DFT results

When the Sr(101̄0) (P6₃/mmc)/SrF₂(111) (Fm3̄m) interface is calculated with r2SCAN+rVV10 with HSE06 band edges (remark: this method failed a lab check: a barrier's change between two metals on one substrate), the electron barrier is 1.14 eV and the hole barrier is 7.93 eV.